Calculated properties

formula & case & theory & remark & valence band edge relative to the wurtzite VBM, with levels aligned at the anions [eV] & CBM offset from the wurtzite phase with alignment at the anions [eV] \\
\hline
sphalerite-type Al$_{0.83}$Sc$_{0.17}$N with Ga occupying 16.7% of the cation sublattice & unstressed, disorder represented by a single Al$_{32}$Sc$_8$Ga$_8$N$_{48}$ quasirandom cell & HSE06 on r2SCAN+rVV10 geometries & not checked against measurements & -0.17 & -0.75 \\
zinc and vanadium co-doped AlN, hexagonal BN-like polymorph with planarity enforced, 25% and 12.5% of cation sites respectively & unstressed, disorder represented by a single Al$_{30}$Zn$_{12}$V$_6$N$_{48}$ quasirandom cell & HSE06 on r2SCAN+rVV10 geometries & not checked against measurements & -0.13 & -0.04 \\